First-principles data

LAK on r2SCAN geometries run on a-InGaZnO4 obtained at a quenching rate of 270 K ps⁻¹, Zn atom (bonded to 4 O; 2.55 Å from the defect) at interstitial H (charge +1; as a hydroxyl; nearest metals Ga at 2.4 Å, Zn at 2.6 Å, Ga at 2.6 Å, In at 2.7 Å and In at 2.7 Å) (remark: such values missed their lab check; a learned potential made the glass) finished: ⁶⁷Zn NMR quadrupolar coupling parameter C_Q = 34.7 MHz
r2SCAN-D4/SMD//B3LYP-D4 run on H3PO4-mediated Si–N bond cleavage in the Si(OH)3-NHSiF3 cluster model of SiN_x in water, with 3 extra explicit water molecules and 1 M etchant, via an associative route other than the lowest route identified (remark: this method missed its lab check; ωB97M-V's Si-N barriers are far below those from measured etch rates) finished: Δ‡G at 25 °C (greatest increase from the reactants or any preceding local minimum) = 52.4 kJ mol⁻¹
r²SCAN run on Al on N's site in a stack of monoclinic ZrO2(010) between TiN(001) electrodes with 5.5 more O per nm², site 2.0 Å from the electrode's outer plane (interface 1), 5 Ti neighbours, 9.2×10¹³ /cm² (remark: one site in one model; the defect moves or rebonds away from this site; includes another atom's leaving its site) finished: nearest-neighbor distance of the Al atom, to O = 1.82 angstrom, charge state of the Al atom by Bader charge partitioning = 2.59 e
rev-vdW-DF2 run on clean (0001) surface of ruthenium, band of the rock of CH3 bonded to C (mixed with the C-C stretch of CH3 bonded to C; the lower in wavenumber of 2 such; one mode per cell) at the reacting site after the step EtSH → SEt* + H* (EtSH dissociates at a bond to H), A_cell = 1.0 nm² (remark: such values missed their lab check in r2SCAN+rVV10; the product may have lower forms) finished: ν̃_harm = 941 1/cm